Simulation summary

With PBEsol on HSE06 geometries, we obtain for a Ti-on-Hf substitution adjacent to a Sr-on-Hf substitution in ordered Hf0.5Zr0.5O2 (Pc) (polar orthorhombic phase, Hf and Zr in alternate (001) planes, charge -1, spin 1/2, about C1 symmetry, nucleus: Sr with 8 O at 2.33 to 3.02 Å, part of the defect, 2.33 Å from the atom with the most spin) (remark: this charge is never the stable one; the isotropic part lacks core polarization) a strontium-87 Fermi-contact hyperfine coupling of -14.3 MHz and a ⁸⁷Sr anisotropic hyperfine coupling b (A∥ = a + 2b) of -6.73 MHz.